Calculated properties

## CH3CH2OH* dissociating to CH2CH2OH* + H* on Ir(111) at 2.5 Me-amd/nm², 1.61 nm² cell, Me-amd: N,N'-dimethylacetamidinate
rev-vdW-DF2 results
remark: this method missed its lab check on clean surfaces' barriers
E_a from the adsorbed reactant: 1.04 eV
E_a of the reverse step, with the products adsorbed apart as the reference: 0.87 eV

## clean GaN(10-10), C atom (bonded to 3 H and C; one of 2 alike) of intact adsorbed acetylacetone (enol), θ = 1.01 nm⁻²
r²SCAN on r²SCAN+rVV10 geometries results
remark: at best metastable, as a reacted form is lower
Bader charge on C in the ground state: -0.02 e
Bader charge of C with the core hole (hole charge included): -1.12 e
Bader electrons gained by the adsorbate upon core-hole creation (overestimates the charge transfer): 0.24
range (max − min) of C 1s shifts over like atoms in the initial-state approximation: 0.16 eV

## amorphous GaZnO_x (Ga/Zn = 1/2), nearest metal to an H on metal at an O vacancy holding two H (charge +2)
LAK ΔSCF on r²SCAN geometries results
remark: not checked against measurements; a learned potential made the glass
dispersion (1 s.d.) of gallium 2p core-level shifts among the 4 such sites occupied by gallium: 0.45 eV

## amorphous mixed oxide of indium, gallium and zinc in the atomic proportions 4:1:1, H atom (neighbours Zn at 1.59 Å (which has 3 O), In at 1.86 Å (4 O); nearest O at 2.27 and 2.51 Å) at an O vacancy with one H 2.9 Å away (charge 0; as H on metal; the missing O was bonded to 3 In and 1 Zn; the metals nearest to the vacant site are In at 2.1 Å, In at 2.2 Å, Zn at 2.3 Å, In at 2.3 Å and In at 3.6 Å)
r2SCAN meta-GGA results
remark: not checked against measurements; a learned potential made the glass; it may ionize in a larger cell; this form is never the stable one in HSE06
¹H isotropic hyperfine parameter a: 31 MHz
smallest-magnitude principal value of the ¹H hyperfine tensor: 29.9 MHz
principal ¹H hyperfine coupling constant of intermediate magnitude: 30.2 MHz
¹H hyperfine coupling tensor principal component (largest in magnitude): 32.8 MHz

## Ni3Si (space group Pm-3m), Bi migration by the vacancy mechanism, starting from Bi on Ni's site and a vacancy of Ni, whose lowest pair has Bi moved to Si's site
r2SCAN meta-GGA results
net atomic charge of Bi from Bader analysis, lowest-energy state: 0.44 e
magnetic moment of the bismuth atom in the minimum-energy configuration: 0 Bohr magnetons
defect-induced volume change upon relaxation, lowest-energy state: 10.9 Å^3
shortest Bi-Ni distance in the lowest-energy state: 2.51 Å

## Si(100)-(2×1), with one F on each dimer atom, etch step (*Si)2(*SiF)SiF + CF2(g) → (*Si)(*SiF)SiF-CF2-*Si (CF2 inserting into the Si-Si back bond), 1.18 nm² cell
rev-vdW-DF2//r²SCAN+rVV10 results
remark: r2SCAN+rVV10 missed its lab check on barriers; a barrierless path may exist; a lower path may exist
forward barrier from the adsorbed state: 0.17 eV
E_TS (relative to separated reactants): -0.07 eV
reverse barrier: 1.57 eV
overall activation barrier ΔE‡ (largest uphill difference between any state and a subsequent one): 0.17 eV

## Ta3N5 glass, one He atom, at one cell's bottleneck, in a ring of 4 Ta and 4 N atoms, centred 1.84 Å from the nearest atom of the undisturbed glass, closest contact He to N 2.04 Å
r²SCAN on r²SCAN+rVV10 geometries results
remark: not checked against measurements; a learned potential made the glass; bonds of the glass change
E_TS − E_gas for permeation (TS: highest point of the easiest path through the glass, gas: free-gas reference state): 1.97 eV
activation energy for diffusion, from the most stable site to the top of the easiest path through the glass: 1.64 eV

## clean Rh(111), ordered monolayer of the thiol C6H6S (R-SH → RS* + ½ H2, R = phenyl), surface density 4.02 molecules per nm², 2 in each cell
optB88-vdW on rev-vdW-DF2 geometries results
remark: this kind of calculation missed its lab check; such changes were mostly too negative; noisy by about 0.05 eV; a ring has leant over, and binds through its carbons
ΔWF upon coating: -1.86 eV

## (101) surface of α-cristobalite SiO2 with 4.9 Q³ silanols/nm², band of the O-H stretch of hydrogen-bonded OH bonded to Si (one mode per cell) at the reacting site after the step Hf-O-H* + SiMe3(NMe2) → Hf-O-SiMe3* + HNMe2 (earlier: HfCl4 binds at O-H and loses Cl as HCl, then H2O replaces the grafted group's Cl with OH, releasing HCl (three times)), simulation cell of 1.6 nm²
rev-vdW-DF2 results
remark: another conformer than in r2SCAN+rVV10; the product may have lower forms
average length of the bonds undergoing the stretching vibration: 0.995 Å

## an O vacancy near the interface of nitrided SiO2 on the polar faces of 4H-SiC, 0.4 Å into the amorphous SiO2 from interface 1, the Si face, (0001), of 4H-SiC against nitrided SiO2, total charge +1, reaction: Si-H-Si → Si-Si + H on a nearby anion
HSE06 + transition-state theory with a kT/h prefactor results
remark: one path at one site in one model; not checked against measurements
log10 of the forward rate constant (s⁻¹) from the ZPE-corrected barrier at 125 °C: -8.8
log10 of the forward rate constant (s⁻¹) from the ZPE-corrected barrier at 400 °C: 0.3
log10 k_r (s⁻¹, ZPE-corrected, T = 125 °C): -1.0
log10 k_r (s⁻¹, ZPE-corrected, T = 400 °C): 4.9

## Ge–Ge oxidation by Br2(aq) in the GeH2(GeH3)-GeH3 cluster model of Ge, microsolvated by 3 additional waters, 1 mol/L etchant, concerted oxidation
ωB97M-V/SMD//B3LYP-D4 results
remark: this method missed its lab check
electronic energy of the reactant complex relative to the isolated reactants: -1.3 kJ/mol
electronic energy of the transition state relative to the separated reactants (2 Ge-Br bonds form, Ge-Ge breaks and Br-Br breaks): 48.3 kJ/mol
electronic energy of the post-reaction complex with respect to the separated reactants: -263.3 kJ/mol

## reaction Al(CH3)2Cl* → Al(CH3)Cl* + CH3* on Al-terminated RuAl(100) precovered with 1.9 tmm per nm², 1.07 nm² cell, tmm: trimethylenemethane
optB88-vdW//rev-vdW-DF2 results
remark: the same calculation in rev-vdW-DF2 missed its lab check on clean surfaces' barriers; the barrier may be too high, as the path starts above the reactants' lowest state; no saddle, and the path may rise further
barrier along the proposed path, relative to the adsorbed reactant: 0.98 eV
barrier along the proposed path, relative to the gas-phase reactant: -0.86 eV

## monoclinic HfO2, nitrogen on the oxygen site next to lithium in an interstitial position, charge +1, spin 1/2, on the O site with 3 Hf at a mean 2.08 Å, about C1 symmetry, nucleus: O with 3 Hf at 2.03 to 2.16 Å, 2.86 Å from the atom with the most spin
PBEsol on HSE06 geometries results
remark: this charge is never the stable one
a_iso(¹⁷O): -7.11 MHz
anisotropic ¹⁷O hyperfine coupling constant b (A∥ = a + 2b): -5.05 MHz
e²qQ/h for ¹⁷O: 0.69 MHz
site spin magnetisation (Voronoi-cell integration): 0.031 electrons

## gas-phase dissociative ionization e⁻ + InCl2(hmds) → InCl(hmds)⁺ + Cl + 2 e⁻, hmds: bis(trimethylsilyl)amido
B2GP-PLYP-D3(BJ)//ωB97X-D3(BJ) results
remark: not checked against measurements
E_th (thermochemical, 0 K): 10.45 eV

## amorphous Al2O3 bearing 7.2 OH groups per square nanometer, surface O atom (bonded to H and 2 Al, and to W of the adsorbate; donating an H bond to O; 1.3 Å below the adsorbate-free surface's top heavy atom) beside intact adsorbed W(NtBu)2(NMe2)2, θ = 0.45 nm⁻²
r²SCAN ΔSCF on r²SCAN+rVV10 geometries results
remark: its lab check passed, but had no case like this; one small patch, and a learned potential made the glass; the surface is metastable, as it has a lower form; at best metastable, as a reacted form is lower
binding energy E_b of the oxygen 1s level with respect to the vacuum level of the surface without adsorbates (calibrated to one measured line): 537.17 eV
O 1s core-level shift with respect to the substrate line: 1.14 eV
O 1s CLS in the initial-state approximation, relative to the substrate peak: 1.13 eV
final-state term of ΔE_B(O 1s) relative to the substrate peak: 0.01 eV

## single Co adatom on the Co/Mo(110) surface alloy with 25% Co in the top layer
transition-state theory on PBEsol results
remark: not checked against measurements; the added element's arrangement is assumed; the prefactor is assumed, and may be tenfold off
surface exchange rate per path for the adatom at 25 °C: 9600 s⁻¹
surface exchange rate per path for the adatom at 100 °C: 500000 s⁻¹
surface exchange rate per path for the adatom at 250 °C: 4.5e+07 s⁻¹
surface exchange rate per path for the adatom at 400 °C: 5.5e+08 s⁻¹

## aqueous cleavage of the Si-Cl bond of Si(SiH3)3-Cl (a cluster model of silicon after a halogen's etch) by HO2⁻ (keeping its O-O bond), with 3 extra explicit water molecules and 1 M etchant, via an associative route
PBE0-D3(BJ)/SMD//B3LYP-D4 results
remark: this method missed its lab check; rough, as its top isn't a saddle
free energy of activation ΔG_act (25 °C, max. rise from reactants or any prior minimum): 24.1 kJ/mol
log10 k (Eyring, per bond, k in s⁻¹, 25 °C, 1 M etchant): 8.6

## Si0.5Ge0.5(001)/SiO2 interface with Si0.5Ge0.5 pseudomorphically strained to Si, Si dangling bond (backed by two Si and one Ge, a centre of the Pb family) near the interface, 0.9 Å into the Si0.5Ge0.5 from interface 1, total charge 0, reaction: Si-H + H2O → Si-OH + H2
r²SCAN+rVV10 results
remark: one path at one site in one model; not checked against measurements
reverse barrier: 1.83 eV

## solid Ca(C11H21N2)2 (C11H21N2 has SMILES CC(=CC(C)=NC(C)C)[N-]C(C)C), C2/c phase, molecular solid, 6 formula units in each primitive cell
r²SCAN-D4//rev-vdW-DF2 results
remark: the same calculation in rev-vdW-DF2 missed its lab check on differences between like compounds
ΔE_sub (static, no vibrations): 133.6 kJ/mol
approximate solid-to-gas enthalpy change at 298 K (static energy change − 2RT): 128.6 kJ/mol
D4 term of the sublimation energy excluding zero-point and thermal effects: 93.7 kJ/mol

## aqueous cleavage of the Si-H bond of Si-H on the dimer of a nine-atom cage cut from Si(100) and capped with H (a cluster model of silicon) by HF with H3O⁺, direct mechanism with no adduct intermediate, 3 additional explicit waters, preformed etchant complex at 1 mol/L
ωB97M-V/SMD//B3LYP-D4 results
remark: this method missed its lab check
free energy of activation ΔG_act (25 °C, max. rise from reactants or any prior minimum): 137.6 kJ/mol
lg(k/s⁻¹) per bond from Eyring theory at 25 °C and c(preassociated etchant) = 1 mol/L: -11.3

## shorted metal-ferroelectric-metal structure of Pca2_1 Hf0.5Zr0.5O2(001) with Ti-terminated TiN(111) as top and bottom electrodes, 8 cation planes thick, ordered alloy, rock-salt TiN strained to fit the film, single domain, polarization counted from cubic fluorite, with Si in place of all the outermost cations at its top interface, polarized toward the top interface
PBEsol with a finer k-mesh on r²SCAN+rVV10 geometries results
remark: the same calculation in HSE06 missed its lab check; an interface reacted
n-type SBH (polarization away from the interface): 0.70 eV
electron injection barrier at the electrode to which the polarization points: 0.32 eV
hole SBH at the interface on the tail side of the polarization vector: 3.31 eV
hole SBH at the interface on the head side of the polarization vector: 3.70 eV

## CoSi2 (space group Fm-3m), chemical (antisite) disorder, degree of long-range order 0.89 on a scale from 0 (random) to 1 (ordered), ferromagnetic initial guess
DFT (PBEsol) results
shortest Co–Co distance: 2.26 Å
closest Co···Si contact: 2.19 Å
shortest Si–Si distance: 2.36 Å

## aqueous complexation of [Zr(OH)2(H2O)6]²⁺ by C2H4O3 yielding [Zr(C2H3O3)(OH)(H2O)5]²⁺ + 2 H2O, ligand, in any protonation state: glycolate
PBE0-D3(BJ)/SMD//B3LYP-D4 with 12 explicit outer waters results
remark: not checked against measurements, and ωB97M-V/SMD's mean absolute error on binding constants is 2.5 log units
common logarithm of the reaction equilibrium constant at 25 °C: 8.9

## clean NiSi(010) slab (Miller indices referred to the Pnma cell with b shortest), surface Si atom (bonded to 4 Ni and Si, and to Cl of the adsorbate; level with the adsorbate-free surface's top heavy atom) beside intact adsorbed GeCl4, θ = 0.89 nm⁻²
r²SCAN ΔSCF on r²SCAN+rVV10 geometries results
remark: its lab check passed, but had no case like this; the thin slab distorts; the surface is metastable, as it has a lower form; partly dissociated, with a bond stretched by over 18%; at best metastable, as a reacted form is lower
Si 2p3/2 core-level binding energy relative to E_F (calibrated against one experimental peak): 99.97 eV
Si 2p3/2 core-level shift with respect to the substrate line: 0.41 eV
Si 2p3/2 CLS in the initial-state approximation, relative to the substrate peak: 0.34 eV
final-state term of ΔE_B(Si 2p3/2) relative to the substrate peak: 0.07 eV

## GaF3(01-12) at its fivefold site, ligand transfer F* + HI → I* + HF, which hands I to a top Ga atom (originally bonded to 5 F), cell area 2.01 nm²
rev-vdW-DF2//r²SCAN+rVV10 results
remark: r2SCAN+rVV10 missed its lab check on barriers; a barrierless path may exist; a lower path may exist; the saddle may be that of another motion
activation energy E_a, referenced to the adsorbed state: 0.78 eV
E_TS relative to the separated reactants: -0.05 eV
E_TS − E_products(ads): 0.11 eV

## reaction CO* → C* + O* on Al/Cu-terminated η2-CuAl(001) (axes b < c < a)
harmonic transition-state theory on r²SCAN+rVV10//rev-vdW-DF2 results
remark: the same calculation in rev-vdW-DF2 missed its lab check on barriers; the surface itself rearranges
decadic logarithm of the forward rate coefficient in s⁻¹ at 200 °C: 0.4
decadic logarithm of the forward rate coefficient in s⁻¹ at 300 °C: 2.3
decadic logarithm of the forward rate coefficient in s⁻¹ at 400 °C: 3.6
log₁₀(k_−1/s⁻¹), reverse step, per site with θ = 1 for each reacting adsorbate, T = 300 °C: -2.5
log₁₀ of the surface reaction probability per collision from the gas phase at 300 °C: -6.4

## vacuum-separated ZrO2 (101) slab containing 8 cation planes and constructed from the non-centrosymmetric orthorhombic structure (space group Pca2_1), P ∥ c, 1 HF(ads) per face, 37 Å² cell
r²SCAN+rVV10 results
remark: not checked against measurements; it may have no barrier to the lower form; only metastable
mean bond length of F bound to 1 cation at the polarization's positive face: 1.96 Å
mean Bader charge, F with CN = 1 (cations), positive-polarization face: -0.74 e
mean bond length of oxygen with 3 cation neighbours on the positively polarised face: 2.13 Å
mean Bader partial charge on oxygen atoms bridging 3 cations at the face toward which the polarization points: -1.31 e
average M–OH distance for OH bridging 2 metal centers on the P+ side: 2.20 Å
average Bader charge of OH coordinated to 2 cations on the positively polarized surface: -0.70 e

## otherwise adsorbate-free InSb(110) surface, reaction PH3(g) + CH3* → PH2* + CH4(g) (exchange with a surface group; the molecule's H atom bonds to the surface group's C atom, and the rest of the molecule stays on the surface) at a surface In atom, H adsorbed on a neighbouring Sb atom, 1.80 nm² slab cell
r²SCAN+rVV10 results
remark: not checked against measurements
E_a (relative to the adsorbed state): 1.09 eV
TS energy vs. separated reactants: 0.41 eV
barrier for the back reaction of the adsorbed products: 1.33 eV

## MgO (space group Fm-3m), scandium on the magnesium site next to titanium on the magnesium site, charge 0, spin 3/2, about C2v symmetry, nucleus: O with 5 Mg at 2.09 to 2.12 Å and 1 Sc at 2.22 Å, 4.59 Å from the atom with the most spin, mean of 2 alike
PBEsol on HSE06 geometries results
a_iso(¹⁷O): -0.06 MHz
anisotropic ¹⁷O hyperfine coupling constant b (A∥ = a + 2b): -0.31 MHz
e²qQ/h for ¹⁷O: -0.19 MHz
site spin magnetisation (Voronoi-cell integration): 0.014 electrons

## alpha-quartz GeO2 (space group P3121), Si on Ge's site next to Y on Ge's site, charge 0, spin 1/2, about C1 symmetry
DD-PBE0 on HSE06 geometries results
remark: a lower, rearranged state exists
net spin magnetization summed over all Ge sites: -0.01 electrons
net spin magnetization summed over all O sites: 1.01 electrons
net spin magnetization summed over all Si sites: 0.00 electrons
net spin magnetization summed over all Y sites: -0.01 electrons

## gaseous MnBr(CO)4, name: bromotetracarbonylmanganese
binary-encounter-Bethe (BEB) theory on G0W0 levels//ωB97X-D3(BJ) results
remark: not checked against measurements
Maxwellian electron-impact ionization rate coefficient at T_e = 2 eV: 5.5e-16 m³/s
Maxwellian electron-impact ionization rate coefficient at T_e = 3 eV: 3.9e-15 m³/s
Maxwellian electron-impact ionization rate coefficient at T_e = 5 eV: 2.4e-14 m³/s
Maxwellian electron-impact ionization rate coefficient at T_e = 10 eV: 1.2e-13 m³/s

## β-Si3N4(10-10) with 4.5 NH2 and 4.5 NH per nm², band of the Si-N stretch of NH2 bonded to Si (2 modes per cell) at the reacting site after the step N-H* + Hf(NMe2)4 → N-Hf(NMe2)3* + HNMe2, 1.3 nm² cell
r²SCAN+rVV10 results
remark: such values missed their lab check in r2SCAN+rVV10; the product may have lower forms
lowest harmonic frequency in the band: 808 cm⁻¹
harmonic wavenumber of the highest mode in the band: 818 cm⁻¹
harmonic frequency ω seen with the IR field perpendicular to the surface plane: 816 cm⁻¹
harmonic IR band position for light polarized parallel to the surface: 809 cm⁻¹